## triclinic Li6Br2I3Cl (space group No. 1)
GGA-PBEsol results
volume per atom: 27.1 Å³/atom

## trigonal Nb4TiMo (space group No. 164)
HSE results
DOS near EF (about ±0.2 eV): 0.994 states/eV per atom
modulus of rigidity (Hill average): 31.46 GPa
VRH-averaged elastic modulus E: 89.30 GPa
c11: 226.1 GPa
c12: 151.0 GPa
c13: 167.1 GPa